Computed values

[r2SCAN] TiGeO4 in Pmc21: formation enthalpy = -2.5 eV per atom
[r2SCAN] HgMg3TeSe3 in R3m: formation enthalpy = -1.1 eV per atom
[LDA] CSi5 in #10: formation enthalpy = 0.2 eV per atom
[PBEsol+D3] In7P4Sb3 in #160 (remark: doubtful: it includes the strain energy of another functional's geometry): formation enthalpy = -0.1 eV per atom
[PET-OMat-S (machine-learned potential)] NiCuP in #216: formation enthalpy = -0.2 eV per atom
[PET-MAD-S 1.6 (machine-learned potential)] Hg3STeSe in #9: formation enthalpy = -0.2 eV per atom
[N12] Al4CuPdLa2 in #38: formation enthalpy = -0.6 eV per atom
[WC] Au4K4SeS3 in #6 (remark: doubtful: it includes the strain energy of another functional's geometry): formation enthalpy = -0.7 eV per atom
[AM05] CsSbO2 in #15: formation enthalpy = -1.5 eV per atom
[PET-OMAD-S (machine-learned potential)] AuLuSrS3 in #63: formation enthalpy = -1.5 eV per atom
[r2SCAN] ScAgSn2 in P4/mmm: formation enthalpy = -0.3 eV per atom
[PBEsol] BiAg5Ba2S6 in #12: formation enthalpy = -0.8 eV per atom